tetragonal CrNi₄ [I4/m] by r2SCAN (remark: doubtful: a missing or small moment may come from starting with too little spin, or none) -> density of states within about 0.4 eV of the Fermi level 1.286 states/eV per atom
tetragonal Fe₂Co₂Al₃Si [P4mm], 2/2 superlattice by PBEsol -> density of states within about 0.4 eV of the Fermi level 0.653 states/eV per atom, spin polarisation near the Fermi level -17.22 %, largest spin moment on one atom 0.420 μB, magnetocrystalline anisotropy (positive for an easy axis) -0.006 meV/atom, magnetocrystalline anisotropy per volume (positive for an easy axis) -0.084 MJ/m³, orbital moment of the most magnetic element 0.011 μB
orthorhombic La₂NiPtGe₄ [Amm2], 1/1 superlattice by HSEsol -> density of states within about 0.4 eV of the Fermi level 0.317 states/eV per atom
tetragonal LaAg₂Pb₂ [I4/mmm] by MS-PBEl -> density of states within about 0.4 eV of the Fermi level 0.328 states/eV per atom
Pd2AlCu [P4/mmm], 1 + 1 superlattice by HSE06 -> density of states within about 0.4 eV of the Fermi level 0.179 states/eV per atom
Y3Sc3Zn2N2 [R-3m], 2 + 2 superlattice by HSE06 -> density of states within about 0.4 eV of the Fermi level 0.462 states/eV per atom
hexagonal YLu [P6̄m2], 1/1 superlattice by PBEsol -> density of states within about 0.4 eV of the Fermi level 1.567 states/eV per atom
rhombohedral NbWB₄ [R3̄m], 2/2 superlattice by rSCAN -> density of states within about 0.4 eV of the Fermi level 0.249 states/eV per atom
Ti2Ir2SiGe [P-6m2] by r2SCAN -> density of states within about 0.4 eV of the Fermi level 0.635 states/eV per atom
monoclinic ordered Zr₀.₅Ti₀.₅Se₂ [P2/m] by TM -> density of states within about 0.4 eV of the Fermi level 0.238 states/eV per atom
orthorhombic TiRhCu₂Ni₂ [Imm2], 1/1 superlattice by HISS (remark: doubtful: the average over energy may be far from the value at the Fermi level itself, and can even change the other way) -> density of states within about 0.4 eV of the Fermi level 0.443 states/eV per atom
tetragonal LaVN₂ [P4/mmm] by HSE06 -> density of states within about 0.4 eV of the Fermi level 0.193 states/eV per atom
rhombohedral AgInSeS [R3m], 1/1 superlattice by PBEsol (remark: doubtful: the average over energy may be far from the value at the Fermi level itself, and can even change the other way) -> density of states within about 0.4 eV of the Fermi level 0.329 states/eV per atom
monoclinic ordered SnBiTe₁.₅Se₁.₅ [Pm], 1/1 superlattice by HSE06 -> density of states within about 0.4 eV of the Fermi level 0.318 states/eV per atom
rhombohedral tantalum(IV) selenide [R3̄m] by LDA -> density of states within about 0.4 eV of the Fermi level 0.472 states/eV per atom
tetragonal Sc₄RuCo [I422] by OFR2 -> density of states within about 0.4 eV of the Fermi level 0.993 states/eV per atom
cubic Gd₃GaO [Pm3̄m] by PBEsol+SOC -> density of states within about 0.4 eV of the Fermi level 1.547 states/eV per atom, largest spin moment on one atom 6.738 μB, largest orbital moment on one atom, in size 0.093 μB
hexagonal Mg₂LaSmCu₄ [P6̄m2], 1/1 superlattice by PBEsol+SOC -> density of states within about 0.4 eV of the Fermi level 1.392 states/eV per atom, largest spin moment on one atom 5.378 μB, largest orbital moment on one atom, in size 2.031 μB
Mg5Y [Cmmm] by r2SCAN -> density of states within about 0.4 eV of the Fermi level 0.560 states/eV per atom
hexagonal HfZr₃Ti₃In [P6̄m2], 1/1 superlattice by SCAN -> density of states within about 0.4 eV of the Fermi level 1.083 states/eV per atom
Cs2NiRhS4 [P2/m], 1 + 1 superlattice by PBEsol -> density of states within about 0.4 eV of the Fermi level 0.384 states/eV per atom, spin polarisation near the Fermi level 41.27 %, largest spin moment on one atom 0.602 μB
NbRu [P4/mmm] by HSE06 -> density of states within about 0.4 eV of the Fermi level 0.838 states/eV per atom
L12 TmAl₃ by PBEsol -> density of states within about 0.4 eV of the Fermi level 2.034 states/eV per atom, spin polarisation near the Fermi level -83.86 %, largest spin moment on one atom 1.316 μB
tetragonal Cr₄In [I4/m] by r2SCAN+rVV10 (remark: not the ground state; doubtful) -> density of states within about 0.4 eV of the Fermi level 0.742 states/eV per atom
hexagonal americium(III) iodide [P6₃/m] by r2SCAN (remark: doubtful) -> density of states within about 0.4 eV of the Fermi level 1.400 states/eV per atom, spin polarisation near the Fermi level 88.52 %
CaAu2Sn2 [C2/m] by HSE12s -> density of states within about 0.4 eV of the Fermi level 0.310 states/eV per atom
monoclinic Ba₄Cu₃Ag₃ [P2₁/m], 2/2 superlattice by r2SCAN -> density of states within about 0.4 eV of the Fermi level 0.527 states/eV per atom
trigonal ordered Fe₂In₀.₅Ga₀.₅ [P3̄m1], 2/2 superlattice by HSE06 -> density of states within about 0.4 eV of the Fermi level 0.262 states/eV per atom, spin polarisation near the Fermi level -10.97 %, largest spin moment on one atom 2.877 μB
hexagonal AgAuIn₄ [P6̄m2], 1/1 superlattice by LDA -> density of states within about 0.4 eV of the Fermi level 0.357 states/eV per atom
tetragonal SrMg₂SnGe [I4mm], 1/1 superlattice by PBEsol -> density of states within about 0.4 eV of the Fermi level 0.380 states/eV per atom
TiIrRhZn [F-43m] by SCAN (remark: doubtful: the average over energy may be far from the value at the Fermi level itself, and can even change the other way) -> density of states within about 0.4 eV of the Fermi level 0.237 states/eV per atom
Cr3Si-type V₃Ni by MS-B86bl -> density of states within about 0.4 eV of the Fermi level 1.296 states/eV per atom